DFT results

GGA-PBEsol run on Al2 O6 Sc1 Y1 (space group R32, rhombohedral), at 1.5 GPa finished: volume per atom = 10 Å3/atom